DFT results

bare W(110) slab, reaction Mo(C6H6)2 → C12H11Mo* + H* (by C-H scission) at a full inhibitor layer of (dimethylamino)trimethylsilane (bound by SiMe3(NMe2) → SiC5H14N* + ½ H2; 2.0 per nm²), less one molecule per cell,, 10 Pa gas pressure, 1.48 nm² cell / transition-state theory on optB88-vdW//r2SCAN+rVV10 (remark: not checked against measurements; a structure isn't fully relaxed; with estimated vibrations) / log10 of the reactive sticking probability at 250 °C: 0.0